{"compound": "m-ZrO2", "system": "yttrium substituting for zirconium paired with tantalum substituting for zirconium, charge 0, atom: Ta with 7 O at 1.91 to 2.22 Å, part of the defect", "method": "r²SCAN", "QTAIM atomic charge of Ta in the ground state [e]": 2.92}
{"compound": "AlRh", "space_group": "No. 221", "system": "vacancy-mediated tantalum diffusion, substituting for Al, as a complex with a vacant Al site", "method": "r²SCAN", "QTAIM charge of Ta in the ground-state configuration [e]": 1.51, "μ(Ta) in the lowest-energy state [Bohr magnetons]": 0, "ground-state relaxation volume [Å^3]": 0.7, "d_min(Ta-Rh) in the lowest-energy configuration [angstrom]": 2.57, "d_min(Ta-Al) in the lowest-energy configuration [angstrom]": 3.00}
{"compound": "interstitially incorporated Ta in amorphous In2O3", "system": "q = +5, cell-to-cell mean", "method": "r²SCAN", "remark": "a learned potential made the glass; a saddle is unconfirmed", "q_Bader(Ta) at the migration saddle [e]": 2.84, "total magnetic moment at the transition state of migration [Bohr magnetons]": 0.0, "distance between Ta and the closest neighboring atom in the activated state of migration [angstrom]": 1.85, "saddle-point strain energy of the amorphous network during migration [eV]": 13.27}
{"compound": "bare Ta(110)", "system": "surface Ta atom (bonded to 10 Ta, and to Cl of the adsorbate; level with the adsorbate-free surface's top heavy atom; one of 5 alike) beside the adsorbed product of the step SiH2Cl* → SiH2* + Cl* (earlier: SiH2Cl2 dissociates at its bond to Cl), coverage 0.81 per nm²", "method": "r²SCAN on r²SCAN+rVV10 geometries", "remark": "the product may have lower forms", "Q_Bader of Ta (ground state) [e]": 0.06, "Bader charge of Ta with the core hole (hole charge included) [e]": -0.62, "initial-state ΔBE(Ta 4f7/2) range across like atoms (max − min) [eV]": 0.08}